Calculated properties

Crystal  Symmetry  Theory  Result
La2S6Tl3Y  #12  r2SCAN with spin–orbit coupling  VB spin splitting 0.00 meV; linear spin-splitting coefficient for holes 0.00 eV Å; SOC-induced conduction-band spin splitting 0.00 meV; CB spin-splitting coefficient α 0.00 eV Å
Rb4GaBr5  I4  r2SCAN with spin–orbit coupling  VB spin splitting 0.00 meV; SOC-induced conduction-band spin splitting 2 meV
K2S4SnTh  #10  r2SCAN with spin–orbit coupling  VB spin splitting 0.00 meV; linear spin-splitting coefficient for holes 0.00 eV Å; SOC-induced conduction-band spin splitting 0.00 meV; CB spin-splitting coefficient α 0.00 eV Å
C12H10Hg  #14  r2SCAN with spin–orbit coupling  VB spin splitting 0.00 meV; linear spin-splitting coefficient for holes 0.00 eV Å; SOC-induced conduction-band spin splitting 0.00 meV; CB spin-splitting coefficient α 0.00 eV Å
BaS4TlV  #11  r2SCAN with spin–orbit coupling  VB spin splitting 0.00 meV; linear spin-splitting coefficient for holes 0.00 eV Å; SOC-induced conduction-band spin splitting 0.00 meV; CB spin-splitting coefficient α 0.00 eV Å
Ca2Na3Se6Ta  #12  r2SCAN with spin–orbit coupling  VB spin splitting 0.00 meV; linear spin-splitting coefficient for holes 0.00 eV Å; SOC-induced conduction-band spin splitting 0.00 meV; CB spin-splitting coefficient α 0.00 eV Å
Na2PdSnF8  P-1  r2SCAN with spin–orbit coupling  VB spin splitting 0.00 meV; linear spin-splitting coefficient for holes 0.00 eV Å; SOC-induced conduction-band spin splitting 0.00 meV; CB spin-splitting coefficient α 0.00 eV Å
Cs2HfLi2Se4  #21  r2SCAN with spin–orbit coupling  VB spin splitting 0.00 meV; linear spin-splitting coefficient for holes 0.06 eV Å; SOC-induced conduction-band spin splitting 4 meV; CB spin-splitting coefficient α 0.10 eV Å
Al2PbS2Se2  #66  r2SCAN with spin–orbit coupling  VB spin splitting 0.00 meV; linear spin-splitting coefficient for holes 0.00 eV Å; SOC-induced conduction-band spin splitting 0.00 meV; CB spin-splitting coefficient α 0.00 eV Å
SiC6N4H8F6  Cmmm  r2SCAN with spin–orbit coupling  VB spin splitting 0.00 meV; linear spin-splitting coefficient for holes 0.00 eV Å; SOC-induced conduction-band spin splitting 0.00 meV; CB spin-splitting coefficient α 0.00 eV Å
CsGeLuS3  #11  r2SCAN with spin–orbit coupling  VB spin splitting 0.00 meV; linear spin-splitting coefficient for holes 0.00 eV Å; SOC-induced conduction-band spin splitting 0.00 meV; CB spin-splitting coefficient α 0.00 eV Å
HfGe2F8  C2/m  r2SCAN with spin–orbit coupling  VB spin splitting 0.00 meV; linear spin-splitting coefficient for holes 0.00 eV Å; SOC-induced conduction-band spin splitting 0.00 meV; CB spin-splitting coefficient α 0.00 eV Å
C15H13Cl2N5Zn  #15  r2SCAN with spin–orbit coupling  VB spin splitting 0.00 meV; linear spin-splitting coefficient for holes 0.00 eV Å; SOC-induced conduction-band spin splitting 0.00 meV; CB spin-splitting coefficient α 0.00 eV Å
AgBiS2  #166  r2SCAN with spin–orbit coupling  VB spin splitting 0.00 meV; linear spin-splitting coefficient for holes 0.00 eV Å; SOC-induced conduction-band spin splitting 0.00 meV; CB spin-splitting coefficient α 0.00 eV Å
Ca3InNa3P4  #186  r2SCAN with spin–orbit coupling  VB spin splitting 0.00 meV; SOC-induced conduction-band spin splitting 0.00 meV
Sr2CeZrO6  P21/c  r2SCAN with spin–orbit coupling  VB spin splitting 0.00 meV; linear spin-splitting coefficient for holes 0.00 eV Å; SOC-induced conduction-band spin splitting 0.00 meV; CB spin-splitting coefficient α 0.00 eV Å
Y(HSeO3)(SeO3)·2H2O  #19  r2SCAN with spin–orbit coupling  VB spin splitting 0.00 meV; SOC-induced conduction-band spin splitting 14 meV
C20H12N2O2  #2  r2SCAN with spin–orbit coupling  VB spin splitting 0.00 meV; linear spin-splitting coefficient for holes 0.00 eV Å; SOC-induced conduction-band spin splitting 0.00 meV; CB spin-splitting coefficient α 0.00 eV Å
Br3CeCl  #12  r2SCAN with spin–orbit coupling  VB spin splitting 0.00 meV; linear spin-splitting coefficient for holes 0.00 eV Å; SOC-induced conduction-band spin splitting 0.00 meV; CB spin-splitting coefficient α 0.00 eV Å
ordered Sb2Se1.5S1.5  #26  r2SCAN with spin–orbit coupling  VB spin splitting 11 meV; SOC-induced conduction-band spin splitting 33 meV; CB spin-splitting coefficient α 0.45 eV Å
BeF4H4LiN  #33  r2SCAN with spin–orbit coupling  VB spin splitting 0.00 meV; SOC-induced conduction-band spin splitting 0.00 meV
ordered RbMg0.5Cd0.5F3  #225  r2SCAN with spin–orbit coupling  VB spin splitting 0.00 meV; linear spin-splitting coefficient for holes 0.00 eV Å; SOC-induced conduction-band spin splitting 0.00 meV; CB spin-splitting coefficient α 0.00 eV Å
BiCuSF2  Cmcm  r2SCAN with spin–orbit coupling  VB spin splitting 0.00 meV; linear spin-splitting coefficient for holes 0.00 eV Å; SOC-induced conduction-band spin splitting 0.00 meV; CB spin-splitting coefficient α 0.00 eV Å
BF3OPb  #14  r2SCAN with spin–orbit coupling  VB spin splitting 0.00 meV; linear spin-splitting coefficient for holes 0.00 eV Å; SOC-induced conduction-band spin splitting 0.00 meV; CB spin-splitting coefficient α 0.00 eV Å